According to r2SCAN, the Te 3d core level of CuIn2AsTe2 [I-4m2] (reference: NiTe2, in space group 164) has a binding energy EB (E_VBM = 0) of 572.84 eV, a ΔBE of 0.22 eV, an initial-state component of the XPS chemical shift of -0.60 eV and a screening correction to the initial-state core-level shift of 0.82 eV.